Simulation summary

| Formula | Symmetry | System | Functional | Remark | Surface energy [J/m²] |
|---|---|---|---|---|---|
| (110) tetragonal Mg₂Ir₅AlB₂ surface | P4/mbm | - | r2SCAN meta-GGA | - | 2.21 |
| (101̄2) hexagonal zirconium thallium carbide surface | P6₃/mmc | - | r2SCAN meta-GGA | - | 1.86 |
| Tl4SiCS6 | P-1 | (-121) surface | r2SCAN+rVV10 | perhaps lowered by a distortion | 0.23 |
| (211) tetragonal Cd₂PCl surface | I4̄2d | - | r2SCAN meta-GGA | - | 0.41 |
| spinel CdCr2O4 | Fd-3m | (211) surface | r2SCAN meta-GGA | may be polar | 1.87 |
| (110) orthorhombic La₂RuN₃ surface | Immm | - | r2SCAN meta-GGA | - | 1.11 |
| (103̄) monoclinic ZnBe₄Se₅ surface | C2 | - | r2SCAN+rVV10 | - | 0.66 |
| (112̄0) rhombohedral LuMg₂SbO₆ surface | R3̄ | - | r2SCAN meta-GGA | - | 1.59 |
| MgTaOsIr | F-43m | (331) surface | r2SCAN meta-GGA | may be polar | 3.00 |
| (0001) hexagonal Hf₅Be₂C₄ surface | P6₃/mmc | - | r2SCAN meta-GGA | - | 2.11 |
| RbLi2Bi | Pmmn | (001) surface | r2SCAN+rVV10 | - | 0.34 |
| CsRbSn2P2 | P3m1 | (10-10) surface | r2SCAN meta-GGA | may be polar | 0.41 |